First-principles data

With DFT-r2SCAN, we obtain for a Ga atom (bonded to 4 O; 3.91 Å from the defect) at interstitial H (charge -1; as a hydroxyl; nearest metals Ga at 2.4 Å, Ga at 2.5 Å, Zn at 2.8 Å, Ga at 2.8 Å and Zn at 3.3 Å) in amorphous Ga-Zn oxide (Ga:Zn = 1:2) (remark: such values missed their lab check; a learned potential made the glass; it may ionize in a larger cell; metals trap two of the electrons, and in HSE06 such forms are almost never as stable as charge +1; includes a lasting rearrangement of the glass) a quadrupole interaction constant C_Q of the ⁷¹Ga nucleus of 11.0 MHz and a quadrupole asymmetry parameter η of 0.78.
Calculations on a freestanding (-101)-oriented monoclinic Hf0.5Zr0.5O2 (P21/c) thin film with a thickness of 8 cation layers (hafnium and zirconium occupying alternate planes, 1 NH3 added to each face of the 35 Å² cell) with r2SCAN+rVV10 (remark: not checked against measurements; sensitive to the arrangement of H; the k-mesh can miss a band edge) yield an E_vac − E_VBM averaged over both surfaces of 5.60 eV, an electron affinity referenced to the mean vacuum level of the two surfaces of 1.33 eV and a computed bandgap (counting any surface states) of 4.27 eV.
With r2SCAN+rVV10 on r2SCAN geometries, we obtain for cleavage on the (11-20) plane of Ti [P63/mmc] (cut between atomic planes 1.47 Å apart) (remark: not checked against measurements; in r2SCAN the structure is unstable, or nearly so, even before it's strained; r2SCAN probably overstates the clean faces' magnetism) a peak cohesive stress in unrelaxed cleavage, approximated by the stress at r2SCAN's peak-stress opening of 21.8 GPa.
With DFT-PBEsol, we obtain for an adsorbed palladium cluster of 3 atoms on clean InP(110) (most stable isomer identified, with any surface reaction) (remark: the same calculation in r2SCAN+rVV10 missed its lab check; it reacts with the surface, and a lower structure may well be missing) an E_form per atom (vs. bulk metal) of 0.03 eV and a per-atom atomization energy of the supported cluster, to free atoms and the bare surface of 4.41 eV.
Calculations on a surface Co atom (bonded to 9 Co, and to I of the adsorbate; level with the adsorbate-free surface's top heavy atom; one of 7 alike) beside intact adsorbed HfI4 on bare Co(0001) surface (1.19 nm⁻² coverage) with RPBE ΔSCF on r2SCAN+rVV10 geometries (remark: its lab check passed, but had no case like this; about the mean of a spin-split line) yield a Co 2p3/2 binding energy shift relative to the substrate peak of -0.22 eV.
Calculations on Si on Ga's site next to a vacancy of Ga in zinc-blende GaAs [F-43m] (charge 0, Cs symmetry, local vibrational mode: the 3rd highest of 3) with PBEsol at r2SCAN's lattice (remark: the ground state's spin is unsure) yield a harmonic vibrational frequency (64-site supercell, single k-point) of 347 cm-1.
Calculations on an N atom (bonded to 2 C and Zr, and to Hf of the surface; N-C 1.46 to 1.48 Å, N-Zr 2.37 Å, N-surface Hf 2.37 Å) of intact adsorbed ZrCp(NMe2)3 on clean (-111)-oriented monoclinic HfO2 surface (0.76 nm⁻² coverage) with HSE06 ΔSCF on r2SCAN+rVV10 geometries (remark: its lab check passed, but had no case like this) yield a N 1s core ionization energy (relative to the vacuum level of the surface with no adsorbate, calibrated using one experimental peak) of 403.28 eV.
Calculations on the H interstitial near the Al2O3/4H-SiC(0001) interface (d = 0.4 Å into a-Al2O3, interface 2 (4H-SiC C face, (000-1)), 1C bonded at charge +1, 1C bonded at charge -1) with DFT-HSE06 (remark: one site in one model; one charge is only metastable; includes a wider rearrangement of the stack; the H stays a proton, with its electrons on the stack's own atoms; this method missed its lab check; includes rebonding) yield a vertical transition level for charge 0 to -1 above the VBM of 4H-SiC of 2.11 eV, an energy gained by relaxing the defect in charge state -1 from the geometry of charge state 0 of 3.54 eV and a mass-weighted structural difference between the equilibrium geometries in charge states 0 and -1 of 12.9 amu^½ Å.
With r2SCAN on HSE06 geometries, we obtain for Sn on Ga's site next to Zn on Ga's site in InGaZnO4 [P2/m] (Ga and Zn ordered in rows, charge +1, spin 1/2, about C1 symmetry, nucleus: Zn with 4 O at 1.93 to 1.97 Å, 2.54 Å from the atom with the most spin) (remark: the isotropic part lacks core polarization) a ⁶⁷Zn Fermi contact parameter a of -18.2 MHz and a Zn-67 anisotropic HFCC A_dip (A∥ = A_iso + 2A_dip) of 3.82 MHz.
Calculations on interstitial Mn in As2Se3 [C2/m] (in the growth that favours it most, with chemical potentials relative to the elements of -1.78 eV for Mn) with r2SCAN+rVV10 with HSE06 band edges (remark: a lower state may be missing; not checked against measurements) yield a ΔEf(q = +2) with the Fermi energy at the VBM of 0.03 eV, a ΔEf(q = +1) with the Fermi energy at the VBM of 1.07 eV, a ΔEf(q = 0) with the Fermi energy at the VBM of 1.93 eV, a ΔEf(q = -1) with the Fermi energy at the VBM of 2.47 eV, a ΔEf(q = -2) with the Fermi energy at the VBM of 4.44 eV and a defect formation energy at mid-gap of 1.09 eV.
With transition-state theory on r2SCAN+rVV10, we obtain for isolated Bi(ads) at step B (triangular microfacet) of Zn(0001) (remark: this method missed its lab check on barriers; the adatom is metastable, as it's lower once it enters or rearranges the surface; only a scale, as the barrier is under 3 kT) a hop frequency per pathway on the terrace at 25 °C of 1.3e+11 s⁻¹, a hop frequency per pathway on the terrace at 100 °C of 2.1e+11 s⁻¹, a hop frequency per pathway on the terrace at 250 °C of 3.5e+11 s⁻¹ and a hop frequency per pathway on the terrace at 400 °C of 4.6e+11 s⁻¹.
With optB86b-vdW on r2SCAN geometries, we obtain for La on the Al site in NiAl [#221] (remark: not checked against measurements) a heat of solution of lanthanum (references: bulk La and bulk Al) of 3.60 eV.
Calculations on an In atom (bonded to 6 O; 2.03 Å from the defect) at an O vacancy (charge +2; the missing O was bonded to 2 In and 1 Ga; nearest metals In at 2.0 Å, In at 2.3 Å, Ga at 2.5 Å, In at 3.1 Å and In at 3.4 Å) in amorphous In-Ga-Zn oxide (In:Ga:Zn = 2:1:1) with DFT-r2SCAN (remark: such values missed their lab check, which had only other elements; a learned potential made the glass; includes a lasting rearrangement of the glass) yield a C_Q(¹¹⁵In) of 289 MHz and a quadrupole asymmetry parameter η of 0.62.
With DFT-PBEsol, we obtain for the band of the rock of CH3 bonded to Al (the 2nd highest in wavenumber of 3 such; 4 modes per cell) at the reacting site after the step O-SiMe3* + Al2Me6 → O-Al2Me5* + SiMe4 (earlier: SiMe3(NMe2) binds at O-H and loses NMe2 as HNMe2) on (0001)-oriented α-Al2O3 with a hydroxylated surface (15.3 bridging OH sites/nm²) (slab model with a cell area of 1.4 nm²) (remark: such values missed their lab check in r2SCAN+rVV10; the product may have lower forms) an intensity-weighted mean harmonic frequency of 714 cm-1.
With PBEsol (partly with r2SCAN force constants) + T-matrix and Boltzmann transport, we obtain for an Al interstitial in GaSb-I (N_defect = 1e20 cm^-3, charge state +1, free-carrier scattering omitted) (remark: the same calculation in r2SCAN missed its lab check on dopants that give free carriers; the defect's scattering is probably a little low; from a small supercell, whose images affect the defect strongly; the host's gap nearly or wholly closes in this functional) a mean defect-induced phonon scattering rate at 0.5 THz of 0.077 ns⁻¹, a mean defect-induced phonon scattering rate at 1 THz of 3.3 ns⁻¹, a mean defect-induced phonon scattering rate at 1.5 THz of 40 ns⁻¹, a mean defect-induced phonon scattering rate at 2 THz of 57 ns⁻¹ and a mean defect-induced phonon scattering rate at 3 THz of 120 ns⁻¹.
Calculations on Rh on the W site in WN [#221] (rich limits from the elemental reference phases or the onset of spontaneous vacancy formation, neglecting secondary compound phases) with DFT-r2SCAN (remark: not checked against measurements) yield a Rh impurity formation energy in the W-rich limit, referenced to bulk Rh of 2.02 eV and a Rh impurity formation energy in the N-rich limit, referenced to bulk Rh of 1.06 eV.